AlB8Sc3 (No. 191) by GGA-PBEsol -> transverse speed of sound in a polycrystal 7.155 km/s, elastic Debye temperature 1107 K